DFT results

When BaCaGaF7 in P21/c is calculated with r2SCAN meta-GGA, the formation energy is -3.7 eV/atom.

When SbAsSe3 in P2_1/c is calculated with r2SCAN+D4, the formation energy is -0.2 eV/atom.

We ran HSEsol on SnGa4Sb2Se in I-42m and found that its formation energy is -0.2 eV/atom.

When CdSiF6 in R-3 is calculated with r2SCAN meta-GGA, the formation energy is -3.1 eV/atom.

When Nd6RhTe5 in C2/m is calculated with r2SCAN meta-GGA, the formation energy is -1.5 eV/atom.

We ran r2SCAN meta-GGA on IrCd16Hg15O16Se16 in P1 and found that its formation energy is -0.6 eV/atom.

We ran r2SCAN meta-GGA on CoCuSb2 in P-3m1 and found that its formation energy is 0.0 eV/atom.

We ran HSE06 hybrid DFT on ScAsTe in Pnma and found that its formation energy is -1.1 eV/atom.